Simulation summary

When Ca₂As (space group I4/mmm) is calculated with r²SCAN+rVV10, the width of the hyperbolic range of photon energy is 0.00 eV, the chroma C* is 9, the lightness L* is 59, the redness a* is 2, the yellowness b* is -9 and the share of sunlight that a flat surface absorbs is 70 %.